Computed values

We ran GGA-PBEsol on ordered LiMg$_{0.5}$Hg$_{0.5}$F$_3$ in R3, no. 146 (uniaxial strain ∥ [0001]: +3%, transverse dimensions constant) (remark: without LO-TO splitting) and found that its highest phonon wavenumber at q = 0 (without LO–TO splitting) is 432 cm^-1.
When barium tin lead oxide (Ba$_2$SnPbO$_6$) in C2/m, no. 12 (+2% axial strain in the [100] direction) is calculated with HSE (remark: without LO-TO splitting), the highest phonon wavenumber at q = 0 (without LO–TO splitting) is 706 cm^-1.
When intermetallic CdRh$_2$In in Fm$\bar{3}$m, no. 225 is calculated with SG4 (remark: without LO-TO splitting), the highest phonon wavenumber at q = 0 (without LO–TO splitting) is 197 cm^-1.
We ran PET-MAD-S 1.6+D3(BJ) (machine-learned potential) on CdBiSbF$_8$ in Cm, no. 8 (fixed MgBiSbF$_8$ cell) (remark: without LO-TO splitting) and found that its highest phonon wavenumber at q = 0 (without LO–TO splitting) is 565 cm^-1.